Computed values

Within r2SCAN, trigonal Li5Zn2Ge2 (No. 164) (non-spin-polarized) is found to have an average volume per atom of 14 Å³/atom.